First-principles data

HSE06 gives ZrNi$_2$Ge$_3$ (001) in I4/mmm, tetragonal (11.9 Å thick) a theoretical band-gap energy of 0.0 eV.
r²SCAN predicts that Co$_2$NiSi$_3$ in P$\bar{3}$m1, trigonal has a theoretical band-gap energy of 0.0 eV.
rMS-RPBEl predicts that In$_4$Sn$_4$BiSb$_3$ in P$\bar{4}$3m, cubic has a theoretical band-gap energy of 0.0 eV.
WC gives Sr2Bi3 in Immm a theoretical band-gap energy of 0.0 eV.
AM05 gives Ga$_3$FeN$_4$ in P$\bar{4}$3m, cubic (remark: not the ground state; doubtful: the gap is so narrow that the bands may be crossed or inverted) a theoretical band-gap energy of 0.1 eV.
PBEsol gives Ti$_2$Pt$_3$ in Fmmm, orthorhombic a theoretical band-gap energy of 0.0 eV.
HSE06 predicts that BaAg$_2$Sb$_2$ (110) in P4/nmm, tetragonal (9.5 Å thick) has a theoretical band-gap energy of 0.0 eV.
HSE12 gives Ba$_2$AlSiP (010) in P2$_1$/m, monoclinic (13.0 Å thick) a theoretical band-gap energy of 0.9 eV.